DFT results

ZnLi2F4 in #65, NM calculation | r2SCAN+U | volume: 10 Å³ per atom
W4TaGe4 in #87 | r²SCAN | bulk modulus: 169 GPa
SrHgSi in P63/mmc | r2SCAN+rVV10 | shear modulus: 37 GPa | Young's modulus: 90 GPa
ZrPt in P63/mmc | PBE | magnetic moment: 0.0 μB per atom